{"compound": "cubic Ir1 La1 Si1", "space_group": "P2₁3", "system": "geometry optimized at the r²SCAN level", "method": "r²SCAN + SOC + Boltzmann transport with a constant mean free path", "remark": "the same calculation in r2SCAN missed its lab check", "apparent carrier concentration from the magnitude of the mean Hall coefficient at 295 K [×10²² cm⁻³]": 0.746, "Hall mobility at 295 K divided by the mean free path in nm [cm²/Vs]": 2.26}
{"compound": "a-InGaZnO₄ functionalized with OH at 6.9 groups/nm²", "system": "C atom (in C6H18HfN3; bonded to 3 H and N; C-N 1.47 Å) of the adsorbed product of the step O-H* + Hf(NMe2)4 → O-Hf(NMe2)3* + HNMe2, coverage = 0.86/nm2", "method": "HSE06 ΔSCF on r²SCAN+rVV10 geometries", "remark": "its lab check passed, but had no case like this; one small patch, and a learned potential made the glass; the surface is metastable, as it has a lower form; the product may have lower forms", "EB(C 1s) (adsorbate-free surface E_vac = 0, calibrated to one experimental line) [eV]": 290.87}
{"compound": "free-standing (101) slab of polar orthorhombic (Pca21) HfO₂ with 8 cation layers", "system": "polar axis along c, 1×2 cell, OH⁻ added to the positive face and H⁺ to the negative face, 1 of each per 73 Å² cell", "method": "r²SCAN+rVV10", "remark": "not checked against measurements", "mean cation q_Bader (cation layer 1 from the +P face) [e]": 2.59, "mean cation q_Bader (cation layer 2 from the +P face) [e]": 2.64, "mean cation q_Bader (cation layer 3 from the +P face) [e]": 2.66, "mean cation q_Bader (cation layer 4 from the +P face) [e]": 2.66, "mean cation q_Bader (cation layer 5 from the +P face) [e]": 2.66, "mean cation q_Bader (cation layer 6 from the +P face) [e]": 2.67}
{"compound": "InGaZnO4 (R3m) with Sb on 4% of the Ga sites (4.9×10²⁰ cm⁻³)", "system": "crystal with Ga and Zn in separate layers, periodic array of neutral dopants, at the undoped r2SCAN lattice, no spin-orbit coupling", "method": "r2SCAN meta-GGA", "remark": "not checked against measurements", "VBM shift upon doping, with host-core alignment [eV]": -0.002, "spectral weight retained by the valence band edge [%]": 99, "Sb contribution to the valence band maximum [%]": 0.0}
{"compound": "layered hexagonal (held flat) Al0.75Sc0.25N with La on 12.5% of the cation sites", "system": "stress-free, one quasi-random Al30Sc12La6N48 cell", "method": "HSE06 on r²SCAN+rVV10 geometries", "remark": "not checked against measurements", "VBM relative to wurtzite, aligned at the anions [eV]": 0.44, "conduction band edge position relative to the wurtzite conduction band edge, aligned at the anions [eV]": -0.43}
{"compound": "the reaction HCN* → CH* + N* on Ru(10-15)", "method": "rev-vdW-DF2", "remark": "not checked against measurements", "reaction energy relative to isolated adsorbed species, without coadsorbate interactions [eV]": -0.43}
{"compound": "wurtzite GaN with Lu on 8.33% of the cation sites", "system": "(0001) film at -3% biaxial strain, one quasi-random Ga44Lu4N48 cell", "method": "DFT-LDA", "remark": "not checked against measurements", "clamped static relative permittivity perpendicular to the c axis": 9.44, "ε∥(0) for E ∥ c at fixed strain": 10.73}
{"compound": "amorphous Ta36Si14N50", "method": "r2SCAN meta-GGA", "remark": "not checked against measurements; a learned potential made the glass", "density [g/cm³]": 10.23, "rough bulk modulus [GPa]": 190}
{"compound": "gas-phase dissociation SiMe2(iPr)⁺ → SiMe(iPr)⁺ + CH3", "method": "ωB97M-V//ωB97X-D3(BJ)", "remark": "not checked against measurements", "ΔE of dissociation at 0 K [eV]": 4.17}
{"compound": "MoO2(acac)2 adsorbed on Mo(110) precovered with 11.4 Si per nm²", "system": "1.75 nm² cell, acac: acetylacetonate", "method": "rev-vdW-DF2", "remark": "this method missed its lab check on clean surfaces", "binding energy to the surface (negative if bound) [eV]": -3.14}
{"compound": "SiI₃OCH(CH₃)₂ on (131)-oriented C54 TiSi₂ with a mixed Si/Ti terminating layer (crystal axes chosen so that a < b < c)", "method": "detailed balance with unit sticking on r²SCAN+rVV10//rev-vdW-DF2", "remark": "the same calculation in rev-vdW-DF2 missed its lab check on binding energies; an adsorbate has partly split; some starts fell apart, so it may be short-lived", "log10 of the desorption rate constant in s⁻¹ at 200 °C": -10.9, "log10 of the desorption rate constant in s⁻¹ at 300 °C": -5.8, "log10 of the desorption rate constant in s⁻¹ at 400 °C": -2.3}
{"compound": "Si₂N₂O in the amorphous state", "system": "reaction Si-O + H2 → Si-H + H-O of one molecule with one Si-O bond, for one representative 1.64 Å Si–O bond, attacked Si coordinated by 1 O and 3 N, leaving O by 2 Si, Si–O–Si angle 157°", "method": "r²SCAN+rVV10", "remark": "barely checked against measurements; a learned potential made the glass; probably about 0.2 eV too low, to judge by coupled cluster on molecules", "energy of the transition state with respect to the separated reactants (free molecule and glass) [eV]": 2.84, "activation energy Ea from the lowest-energy pre-reaction state at the bond [eV]": 2.77}